DFT results

We ran harmonic transition-state theory on rev-vdW-DF2 on the Al(CH3)Cl* fragmentation step giving AlCl* + CH3* on an Mo(110) slab (remark: this method missed its lab check on barriers) and found that its common logarithm of the rate constant of the back reaction in s⁻¹ per site, at 300 °C and unit coverages is 4.2.